Computed values

When Rh2Ni3 [Immm] (-1.5% biaxial strain in the (100) plane) is calculated with DFT (PBEsol) (remark: without LO-TO splitting), the maximum zone-center phonon frequency (no LO-TO splitting) is 274 cm^-1.
We ran DFT (PBEsol) on Mg₂B₂C [C2/m] (remark: doubtful: the cell and its end members may not have kept one structure) and found that its formation energy referenced to the C2/m phases of Mg₂C₃ and Mg₂B₃ is -101.2 meV atom⁻¹.